1. Pt3Se4 (space group C2/m): r2SCAN+rVV10 D(E) averaged from about 0.2 eV below to about 0.2 eV above EF 0.393 states/eV per atom
2. monoclinic Ga4BAs3Sb2 (space group #8): r2SCAN electron band mass 0.20 m_0
3. rhombohedral Ge5Te6 (space group #166): rev-vdW-DF2 volume per atom 27.3 A^3/atom
4. tetragonal Fe6GaGe (space group #123): PBEsol D(E) averaged from about 0.2 eV below to about 0.2 eV above EF 0.519 states/eV per atom, spin polarization near the Fermi level -61.09 %, polycrystalline shear modulus in the Voigt-Reuss-Hill approximation 83.54 GPa, polycrystalline Young's modulus (Hill) 220.9 GPa, c11 262.4 GPa, c12 179.2 GPa